| Compound | Space group | System | Method | Remark | Result |
|---|---|---|---|---|---|
| ordered Sn0.5Si0.5O2 | P2_1, no. 4 | - | PBE | doubtful | lattice parameter b 4.845 angstrom |
| KLiAu2S2 (potassium lithium gold sulfide) | Amm2, no. 38 | - | PBE | - | lattice parameter b 5.872 angstrom; mass density 5.247 g/cc; mean distance to the closest neighbouring atom 2.513 angstrom; average distance d_avg from Li to the 4 nearest atoms 2.832 angstrom |
| Pt3Ge2 (platinum germanide) | Cmcm, no. 63 | germanium-site bismuth (Bi_Ge) (7-fold site), 25% Bi | PBEsol | - | lattice parameter b 12.31 angstrom; cell length c 7.994 angstrom; average distance from the impurity site to the 7 nearest atoms 2.765 angstrom; relative change in mean atomic volume 6.874 % |
| InCu3O2 | P2 | - | PBE | - | lattice parameter b 4.385 angstrom; cell length c 9.647 angstrom; mass density 5.781 g/cc; mean distance to the closest neighbouring atom 1.947 angstrom; ∠(a, c) of the conventional cell 102.0 deg; minimum nearest-neighbour distance 1.842 angstrom |
| ordered AlSe0.5S0.5 | - | freestanding sheet | PBEsol | doubtful | lattice parameter b 9.920 angstrom; mean distance to the closest neighbouring atom 2.364 angstrom |
| Ge2SiN4 | Pm | Sb substituting for Ge (site 2 of 4), 1 in 8 | PBEsol | - | lattice parameter b 3.076 angstrom; cell length c 7.961 angstrom; average distance from the impurity site to the 4 nearest atoms 2.034 angstrom |
| ZrTiSe3Te | Pm, no. 6 | - | r2SCAN+D3(BJ) | - | lattice parameter b 3.701 angstrom; cell length c 6.449 angstrom |